First-principles data

Task: estimate the BEEF-vdW result for KB₃S₅ in P1, #1.
Answer: me* 1.20 m_e

Q: What does LDA give for LiIrBiAsO6 in R3?
A: The me* is 1.13 m_e.

Q: What does PBEsol give for Rb₃CsTeHI in Imm2, #44?
A: The me* is 0.42 m_e.

Task: estimate the PBEsol result for BiYOS₂ in Ima2, #46.
Answer: me* 0.22 m_e

Task: estimate the LMBJ result for SrPtAs2O8 in C2/m (remark: doubtful).
Answer: me* 1.86 m_e

Task: estimate the PBEsol result for NaHTe in C2, #5.
Answer: me* 0.42 m_e

Task: estimate the PBEsol+D3(BJ) result for Be₃CdSeTe₃ in Amm2, #38.
Answer: me* 0.24 m_e

Task: estimate the optB88-vdW result for GaBNP in P3m1, #156 (biaxial ε∥ = -1.2%, (0001) plane).
Answer: me* 0.24 m_e

Task: estimate the PBEsol result for K2CoO2F in P-3m1 (remark: doubtful).
Answer: me* 3.80 m_e

Task: estimate the WC result for Sc₂S₂Se in Immm, #71 (remark: doubtful).
Answer: me* 0.42 m_e

Task: estimate the TASK result for Lu5YO9 in P3m1.
Answer: me* 0.84 m_e

Q: What does HSE06 give for ordered Cs₁.₅Rb₀.₅N₃I in P4, #75 (remark: doubtful)?
A: The me* is 0.68 m_e.